DFT results

We ran r2SCAN meta-GGA on BiGa2Al(BO3)4 in #5 and found that its 6s orbital population per Bi atom (occupied states) is 1.9, its VBM-referenced center of mass of the occupied Bi 6s partial DOS is -8.14 eV, its 6p orbital population per Bi atom (occupied states) is 1.2, its VBM-referenced center of mass of the occupied Bi 6p partial DOS is -4.32 eV, its 4s orbital population per Ga atom (occupied states) is 0.5 and its VBM-referenced center of mass of the occupied Ga 4s partial DOS is -7.14 eV. When La2IrZn in P21/m is calculated with r2SCAN meta-GGA, the L* (CIELAB colour) is 74, the colour parameter a* is 5, the CIELAB b* (+ yellow, − blue) is 3 and the chroma in the CIE L*a*b* colour space is 6.